First-principles data

At the LAK on r2SCAN geometries level, an In atom (bonded to 6 O; 3.67 Å from the defect) at an O vacancy (charge +2; the missing O was bonded to 1 In, 1 Ga and 2 Zn; nearest metals In at 2.4 Å, Zn at 2.4 Å, Ga at 2.6 Å, Zn at 3.0 Å and Zn at 3.2 Å) in amorphous InGaZnO<sub>4</sub> generated with a cooling rate of 270 K/ps (remark: such values missed their lab check, which had only other elements; a learned potential made the glass) shows a ¹¹⁵In NQCC (C_Q) of 97 MHz.